Calculated properties

Q: What does DD-RSH-CAM give for Pb_Y in monoclinic YAl3N4 in Cm (alloy with ordered site occupancies) (remark: this charge state isn't settled)?
A: The r_min(Pb–N), charge state q = +1 is 2.08 Å, the lead displacement from the lattice site in the +1 charge state is 0.05 Å, the r_min(Pb–N), charge state q = -1 is 2.20 Å and the lead displacement from the lattice site in the -1 charge state is 0.17 Å.

Task: estimate the DD-RSH-CAM result for Pb_Al in monoclinic ordered Ga0.125Al0.875N in Cm (chemically ordered alloy, 2a site, 4 N neighbors, mean bond length 1.90 Å).
Answer: r_min(Pb–N), charge state q = +1 2.10 Å, lead displacement from the lattice site in the +1 charge state 0.00 Å, r_min(Pb–N), charge state q = 0 2.20 Å, lead displacement from the lattice site in the 0 charge state 0.04 Å, r_min(Pb–N), charge state q = -1 2.25 Å and lead displacement from the lattice site in the -1 charge state 0.12 Å

Q: What does DFT-r2SCAN give for Pb_Al in monoclinic ordered Sc0.125Al0.875N in Cm (chemically ordered alloy, 2a site, 4 N neighbors, mean bond length 1.91 Å)?
A: The r_min(Pb–N), charge state q = +1 is 2.10 Å, the lead displacement from the lattice site in the +1 charge state is 0.03 Å, the r_min(Pb–N), charge state q = -2 is 2.43 Å and the lead displacement from the lattice site in the -2 charge state is 0.27 Å.